{"formula": "Rb2MgH4", "sg": "I4/mmm, tetragonal", "xc": "GW (G0W0 from r2SCAN)", "theoretical minimum direct band gap [eV]": 6.026}